[hybrid DFT (HSE06)] WMo8 [I4/mmm], +2.4% equibiaxial strain in (100): mean density of states in a window of roughly ±0.2 eV centred on EF = 0.435 states/eV per atom, strain energy Es = 32.59 meV atom⁻¹, mean in-plane stress σ∥ (positive = tensile) = 13.55 GPa
[HISS] BaZnGa [C2/m] (remark: doubtful: it relaxed to a cell whose proportions differ from the given one's by over 8%): mean density of states in a window of roughly ±0.2 eV centred on EF = 0.528 states/eV per atom
[DFT (r2SCAN)] B19 TiPt [Pmma], +2% biaxial strain in the (001) plane, other dimensions held: mean density of states in a window of roughly ±0.2 eV centred on EF = 0.927 states/eV per atom, Fermi-surface average of vF = 3.421 10⁵ m/s, strain energy Es = 18.25 meV atom⁻¹, mean in-plane stress σ∥ (positive = tensile) = 8.881 GPa
[DFT (PBEsol)] AuAg5 [P4/mmm]: mean density of states in a window of roughly ±0.2 eV centred on EF = 0.276 states/eV per atom, Drude ħω_p (rms average over x, y and z) = 8.538 eV, in-plane Drude plasma frequency = 8.741 eV, bare c-axis plasma frequency ωp,c = 8.118 eV, direction-averaged resistivity scaling figure of merit (ρ0λ) = 9.127 10⁻¹⁶ Ω m², ρλ figure of merit for basal-plane transport = 8.636 10⁻¹⁶ Ω m²
[DFT (r2SCAN)] Rh3Ru [Pm-3m], in the Rh3Co lattice: mean density of states in a window of roughly ±0.2 eV centred on EF = 1.112 states/eV per atom, Fermi-surface average of vF = 5.549 10⁵ m/s
[hybrid DFT (HSE06)] Cr3Si [Pm-3n], (111) biaxial strain, ε∥ = -3%, ε⊥ = 0: mean density of states in a window of roughly ±0.2 eV centred on EF = 0.464 states/eV per atom, strain energy Es = 44.97 meV atom⁻¹, mean in-plane stress σ∥ (positive = tensile) = -23.53 GPa
[optB88-vdW] Ba2CuO3 [Immm]: mean density of states in a window of roughly ±0.2 eV centred on EF = 0.127 states/eV per atom
[HSE03] MgScTiCSn [Pmmm]: mean density of states in a window of roughly ±0.2 eV centred on EF = 0.447 states/eV per atom, shear modulus (VRH average) = 86.57 GPa, VRH-averaged elastic modulus E = 206.7 GPa, ν_VRH = 0.194, vL (polycrystal) = 6.807 km/s, transverse wave speed cT in a polycrystalline solid = 4.194 km/s
[hybrid DFT (HSE06)] Ta2Ti2Ir3Rh [Fmmm]: mean density of states in a window of roughly ±0.2 eV centred on EF = 0.665 states/eV per atom
[DFT (PBEsol)] Nb8Sn [Fmmm]: mean density of states in a window of roughly ±0.2 eV centred on EF = 1.039 states/eV per atom, shear modulus (VRH average) = 54.48 GPa, VRH-averaged elastic modulus E = 148.3 GPa, ν_VRH = 0.361, vL (polycrystal) = 5.306 km/s, transverse wave speed cT in a polycrystalline solid = 2.475 km/s
[r2SCAN+SOC] Au2In2BiSb [P-4m2], +1% equibiaxial strain in (001): mean density of states in a window of roughly ±0.2 eV centred on EF = 0.366 states/eV per atom, strain energy Es = 1.714 meV atom⁻¹, mean in-plane stress σ∥ (positive = tensile) = 0.939 GPa
[DFT (PBEsol)] CaRu2SiP [I4mm], in the SrRu2SiP lattice: mean density of states in a window of roughly ±0.2 eV centred on EF = 0.507 states/eV per atom, Drude ħω_p (rms average over x, y and z) = 4.057 eV, in-plane Drude plasma frequency = 3.868 eV, bare c-axis plasma frequency ωp,c = 4.410 eV, direction-averaged resistivity scaling figure of merit (ρ0λ) = 14.70 10⁻¹⁶ Ω m², ρλ figure of merit for basal-plane transport = 16.05 10⁻¹⁶ Ω m²